DFT results

- multilayer Ti3C2 MXene: DFT-r2SCAN ε″ (interband, 0.5 eV) 48, ε″ (interband, 0.75 eV) 38, ε″ (interband, 1 eV) 24, ε″ (interband, 1.25 eV) 23, ε″ (interband, 1.5 eV) 21, ε″ (interband, 2 eV) 18
- VWMo4 [Cmmm]: DFT-r2SCAN ε″ (interband, 0.5 eV) 26, ε″ (interband, 0.75 eV) 22, ε″ (interband, 1 eV) 31, ε″ (interband, 1.25 eV) 35, ε″ (interband, 1.5 eV) 34, ε″ (interband, 2 eV) 26
- ZnAu6Ca5 [Immm, orthorhombic]: DFT-r2SCAN ε″ (interband, 0.5 eV) 89, ε″ (interband, 0.75 eV) 41, ε″ (interband, 1 eV) 24, ε″ (interband, 1.25 eV) 20, ε″ (interband, 1.5 eV) 13, ε″ (interband, 2 eV) 11
- Co2N [Pnnm, orthorhombic]: DFT-r2SCAN ε″ (interband, 3 eV) 12, ε″ (interband, 5 eV) 8.7
- Ga3AgMg4 [Pmma, orthorhombic]: DFT-r2SCAN ε″ (interband, 0.5 eV) 152, ε″ (interband, 0.75 eV) 83, ε″ (interband, 1 eV) 46, ε″ (interband, 1.25 eV) 30, ε″ (interband, 1.5 eV) 22, ε″ (interband, 2 eV) 11
- Sr2Rh4GeAs3 [P-4m2]: DFT-r2SCAN ε″ (interband, 3 eV) 7.4, ε″ (interband, 5 eV) 5.9
- In2RhNiMg2Li2 [P-4m2, tetragonal]: DFT-r2SCAN ε″ (interband, 3 eV) 7.2, ε″ (interband, 5 eV) 5.5
- Zn2Ni [Cmcm, orthorhombic]: DFT-r2SCAN ε″ (interband, 0.5 eV) 59, ε″ (interband, 0.75 eV) 41, ε″ (interband, 1 eV) 27, ε″ (interband, 1.25 eV) 21, ε″ (interband, 1.5 eV) 21, ε″ (interband, 2 eV) 14